Calculated properties

Task: estimate the r²SCAN+rVV10 result for RuO4 adsorbed on chlorinated rutile TiO2(110) with 2.6 terminal and 2.6 bridging Cl per nm² (adsorbed without dissociation, 0.87/nm²).
Answer: shortest bond from adsorbate O to surface Ti 2.28 Å and largest change in Ru-O bond length on adsorption 0.024 Å

Q: What does vdW-DF2 give for OH on unpassivated TiC(100) (adsorbed without dissociation, 0.82/nm²) (remark: at best metastable, as a reacted form is lower in r2SCAN+rVV10)?
A: The shortest bond from adsorbate O to surface Ti is 1.88 Å.

Q: What does rev-vdW-DF2 give for Ti(CH3CH(CH2)O)(CH3CH(CH3)O)3 adsorbed on Si/Ti-terminated C54-TiSi2(131) (axes a < b < c)?
A: The shortest bond from adsorbate O to surface Ti is 1.98 Å, the longest C-C bond length within the adsorbate is 1.53 Å, the longest Ti-O bond length within the adsorbate is 2.03 Å and the longest C-O bond length within the adsorbate is 1.46 Å.